Computed values

Calculations on CeEuAl2O6 [Imm2] with r2SCAN yield a theoretical E_gap of 0.00 eV.
Calculations on K3Tl3VBr8 [R-3m, #166] with r²SCAN+U+rVV10 yield a Weiss temperature of -1.3 K.
Calculations on the 119Sn Mössbauer spectrum of CaFeSn3 [I4mm] with r2SCAN yield an average isomer shift relative to CaSnO3 or SnO2 of 2.22 mm/s.
With r2SCAN, we obtain for La2Pd3AgGe4 [P-4m2] a hyperbolic bandwidth of 0.00 eV and an avg. Im ε_inter for λ from 800 to 2500 nm of 28.